DFT (r2SCAN) run on YIr2P2 (P4/nmm) finished: bulk modulus = 202 GPa